Simulation summary

## Hf2Co6B (hafnium cobalt boride) (#225), +1.5% biaxial strain in the (001) plane
MACE-MPA-0 (machine-learned potential) results
E_strain: 4.226 meV per atom
mean in-plane normal stress in the tension-positive convention: 3.610 GPa

## Zn4Hg3Se3Te4 (R3m), +2% biaxial strain in the (0001) plane
Stillinger-Weber (force field) results
E_strain: 5.316 meV per atom
mean in-plane normal stress in the tension-positive convention: 1.524 GPa

## W4Ir2PtAg intermetallic (#25), +0.5% biaxial strain in the (001) plane
PET-MAD-S 1.6 (machine-learned potential) results
E_strain: 1.215 meV per atom
mean in-plane normal stress in the tension-positive convention: 2.512 GPa

## V2CoIrSi2 (P-4m2), +2% uniaxial strain along [110]
r2SCAN results
E_strain: 3.613 meV per atom
uniaxial normal stress (compression negative): 4.068 GPa

## Pb3STeSe (#12), +1.2% biaxial strain in the (100) plane
r2SCAN results
E_strain: 1.710 meV per atom
mean in-plane normal stress in the tension-positive convention: 0.754 GPa

## Li4CuBr5 (R3m), +2% uniaxial strain along [11-20]
PET-MAD-S 1.6 (machine-learned potential) results
E_strain: 0.706 meV per atom
uniaxial normal stress (compression negative): 0.455 GPa

## In2Ga2PSb3 (#156), -2.4% biaxial strain in the (0001) plane, other dimensions held
optPBE-vdW results
E_strain: 11.67 meV per atom
mean in-plane normal stress in the tension-positive convention: -2.565 GPa

## LaY3Ag4O4 (lanthanum yttrium silver oxide) (#107), +2% biaxial strain in the (100) plane
MACE-MPA-0 (machine-learned potential) results
E_strain: 6.934 meV per atom
mean in-plane normal stress in the tension-positive convention: 2.762 GPa